Simulation summary

rhombohedral V₄Au₂C₃ [R3̄m, no. 166]; DFT-r2SCAN; E_f: -0.5 eV per atom
orthorhombic Pd₃As₂P₄ [Pbca, no. 61]; DFT-r2SCAN; E_f: -0.4 eV per atom